Calculated properties

FeCoGa₂ [P4/mmm, no. 123], neutral Fe vacancy defect, simulation box of 32 atoms
functional: r2SCAN
remark: doubtful
electronic DOS in a window of about ±0.4 eV centered on the Fermi energy: 0.536 states/eV per atom
spin polarization around the Fermi energy: -23.92 %
total spin moment per cell: 6.849 μ_B
maximum spin magnetic moment on a single atom: 2.342 μ_B

BaNb₄O₆ [P4/mmm, no. 123]
functional: r2SCAN+SOC
electronic DOS in a window of about ±0.4 eV centered on the Fermi energy: 0.232 states/eV per atom

Nb₂In [I4/mmm, no. 139], neutral In on the Nb site, simulation box of 27 atoms
functional: SG4
electronic DOS in a window of about ±0.4 eV centered on the Fermi energy: 0.814 states/eV per atom

V₂NiAu [P4/mmm, no. 123]
functional: vdW-DF2
electronic DOS in a window of about ±0.4 eV centered on the Fermi energy: 1.062 states/eV per atom